| crystal | space group | system | theory | change of the net moment by a vacancy [μB] |
|---|---|---|---|---|
| Ca5Ag2Sb | I4/mcm | neutral Sb vacancy | r2SCAN+rVV10 | -1.52 |
| CaAl12O19 | P63/mmc | neutral O vacancy | r2SCAN meta-GGA | 0.00 |
| BiOSe | I4/mmm, No. 139 | neutral missing bismuth atom | r2SCAN meta-GGA | 0.00 |
| titanium vanadium zinc carbide (TiVZnC) | P6_3mc, No. 186 | neutral missing carbon atom | r2SCAN meta-GGA | 2.78 |
| barium lead zirconium oxide (Ba2PbZrO6) | R-3, No. 148 | neutral missing oxygen atom | r2SCAN meta-GGA | 0.00 |
| iron gallium boride (Fe5Ga2B2) | Cmce, No. 64 | neutral missing gallium atom | r2SCAN meta-GGA | 1.05 |
| Th5N4H8 | P-1, No. 2 | neutral missing nitrogen atom | r2SCAN meta-GGA | 0.00 |
| tetragonal YOF | - | neutral missing oxygen atom | r2SCAN meta-GGA | 0.00 |
| Ag2W5S12 | P2 | neutral W vacancy | r2SCAN+rVV10 | 0.00 |
| WNiPt | Ama2 | neutral Ni vacancy | r2SCAN meta-GGA | 0.00 |
| Hg9Cd9Zn2Te4S16 | P-4 | neutral Cd vacancy | r2SCAN+rVV10 | 0.00 |
| Rb2Ta2WTeO12 | C2/m, No. 12 | neutral missing oxygen atom | HSE06 hybrid DFT | 0.00 |